Simulation summary

r2SCAN+rVV10 predicts that Ge substituting for Ta (next to 3 N and 3 O) in TaNO [C2/m] (1 in 12) (remark: doubtful: it includes the strain energy of another functional's geometry) has a substitutional energy of 6.2 eV.

DFT-LDA predicts that a Ga_{B} center in magnesium boronitride (Mg3BN3) [P4/mmm] (1 in every 8 substituted) (remark: doubtful: it includes the strain energy of another functional's geometry) has a substitutional energy of 3.0 eV.

GGA-PBEsol gives a Fe_{Ge} center in chalcopyrite cadmium germanium diphosphide [I-42d] (1 in every 8 substituted) a substitutional energy of 0.8 eV.

MACE-MPA-0 (machine-learned potential) predicts that I substituting for Te (site 1 of 3) in HfTe3 [P21/m] (1 in 24) (remark: doubtful: it includes the strain energy of another functional's geometry) has a substitutional energy of 0.1 eV.

r2SCAN+SOC gives a Pd_{Cu} center (site 4 of 4) in Cu2Ag3 [P4mm] (1 in every 16 substituted) (remark: doubtful: it includes the strain energy of another functional's geometry) a substitutional energy of -0.5 eV.

MACE-MPA-0 (machine-learned potential) predicts that a C_{N} center (site 2 of 5) in TiZrHf3N5 [R3m] (1 in every 20 substituted) has a substitutional energy of 1.2 eV.

HSE predicts that a K_{Sr} center (8-fold site) in strontium oxyorthosilicate (Sr3SiO5) [I4/mcm] (1 in every 12 substituted) (remark: doubtful: it includes the strain energy of another functional's geometry) has a substitutional energy of 4.6 eV.

SG4 predicts that a Sb_{Ir} center in L10 IrV (1 in every 16 substituted) has a substitutional energy of 0.7 eV.

HSE predicts that Al substituting for Sn in Ag2CuSnS4 [I-4] (1 in 4) has a substitutional energy of -0.8 eV.

r²SCAN gives a Sc_{Zr} center (12-fold site) in Zr5Te4 [I4/m] (1 in every 15 substituted) a substitutional energy of 0.2 eV.

r²SCAN predicts that Ga substituting for Cd in CdSnZn2Te4 [I-4] (1 in 4) (remark: doubtful) has a substitutional energy of 1.0 eV.

r2SCAN+D3(BJ) predicts that a Cl_{S} center in MoWSSe3 [Pmm2] (1 in every 8 substituted) has a substitutional energy of 1.2 eV.

r²SCAN gives a Nb_{Ti} center in ordered Zr0.5Ti0.5Fe [P4/mmm] (1 in every 8 substituted) a substitutional energy of 0.8 eV.

HSE gives Rb substituting for K in Cl2IK [P63/mmc] (sublattice concentration 1/8) (remark: doubtful: it includes the strain energy of another functional's geometry) a substitutional energy of 0.0 eV.

SevenNet-0 (machine-learned potential) gives a Ti_{Cr} center (site 2 of 5) in Cr5Nb3N4 [P4mm] (1 in every 20 substituted) a substitutional energy of -0.1 eV.

MACE-MPA-0 (machine-learned potential) gives Ru substituting for Ir in VMnIr2 [P4/mmm] (1 in 16) a substitutional energy of 0.7 eV.